Calculated properties

CdPbCaO2I2 (Cm) | r2SCAN meta-GGA | average distance d_avg from I to the 3 nearest atoms 3.270 Å
HgPb2I2Cl2 (Cm) | r2SCAN meta-GGA | average distance d_avg from I to the 3 nearest atoms 3.273 Å
Pb2HgI4 (C2/m) | r2SCAN meta-GGA | average distance d_avg from I to the 3 nearest atoms 3.256 Å
CdAgI3 (C2/m) | GGA-PBEsol | average distance d_avg from I to the 3 nearest atoms 2.895 Å
Ca3At2I4 (P-1) | HSE06+D3 | average distance d_avg from I to the 3 nearest atoms 3.146 Å